Computed values

amorphous InGaZnO4 of low density (4.75 g/cm³), O atom (bonded to 3 In and 1 Zn; 3.99 Å from the defect) at interstitial H (charge -1; as a hydroxyl; nearest metals In at 2.6 Å, Zn at 2.7 Å, In at 2.7 Å, Ga at 3.0 Å and Ga at 3.1 Å); r2SCAN (remark: not checked against measurements; a learned potential made the glass; metals trap two of the electrons, and in HSE06 such forms are almost never as stable as charge +1; without the cell's charged background, about 0.2 eV higher per unit of positive charge; with the core hole its sign may differ); initial-state O 1s binding energy relative to the average for oxygen in the defect-free film 0.30 eV; O 1s binding energy shift in the initial-state approximation, relative to the same atom without the defect 0.01 eV
CF* → C* + F* on Ir(211); rev-vdW-DF2 (remark: this method missed its lab check); energy barrier for the surface reaction from the adsorbed initial state 1.04 eV
O absorbed interstitially just under the (111) surface of Rh, most favorable subsurface site in the top 2.15 Å for the most weakly adsorbed atom at a coverage of 5.3 O atoms per nm² (3 per supercell), the rest left on the surface; rev-vdW-DF2; magnitude of the largest host-atom displacement from all O in the simulation cell 0.48 Å; substrate deformation energy per supercell caused by all its O atoms 1.70 eV
bare W(110), surface W atom (bonded to 10 W, and to Cl and Ta of the adsorbate; 0.1 Å above the adsorbate-free surface's top heavy atom; one of 3 alike) beside reacted TaCl5 (split into Cl4Ta (on W) and Cl (on W)), coverage 0.88 per nm²; PBEsol ΔSCF on r²SCAN+rVV10 geometries (remark: its lab check passed, but had no case like this; other products may be lower); W 4f7/2 BE (vs. EF, one-point calibration to experiment) 31.38 eV; W 4f7/2 chemical shift referenced to the substrate's own W 4f7/2 line -0.01 eV
adsorbed N atom on the Si-terminated CoSi2(111) surface precovered with 5.4 SiCl/nm², in-plane cell area 1.12 nm²; rev-vdW-DF2 (remark: this method missed its lab check on clean surfaces); formation energy (reference species: NH3(g), H2(g)) 1.68 eV
single O vacancy in the near-interface region of an amorphous Al2O3/(-201)-oriented β-Ga2O3 structure, site in the amorphous Al2O3 film, 3.4 Å off interface 2, CN = 3 (Al); HSE06 (remark: one site in one model; a nearby site is lower; a lower state of another sort isn't counted; a lower structure may be missing; this method missed its lab check); effective Hubbard correlation energy U of the defect at charge +1 -0.95 eV
diamond cubic Si, germanium–cobalt complex (Ge_Si–Co_i), charge +1, spin 1, about C2v symmetry, nucleus: Si with 4 Si at 2.35 to 2.39 Å and 1 Co at 2.42 Å, 2.42 Å from the atom with the most spin, mean of 2 alike; HSE06 (remark: the isotropic part lacks core polarization); ²⁹Si HFC Axx (principal value of smallest magnitude) -3.95 MHz; ²⁹Si principal hyperfine coupling constant (intermediate in magnitude) -7.14 MHz; silicon-29 hyperfine interaction along the principal axis of strongest coupling -7.23 MHz
alpha-Al2O3 (space group R-3c), carbon–oxygen complex (C_Al–O_i), charge +2, spin 1/2, about C1 symmetry, nucleus: Al with 6 O at 1.85 to 1.99 Å, 1.86 Å from the atom with the most spin; r²SCAN on HSE06 geometries (remark: the isotropic part lacks core polarization); isotropic ²⁷Al HFCC -19.4 MHz; b(²⁷Al) = (A∥ − A_iso)/2 1.28 MHz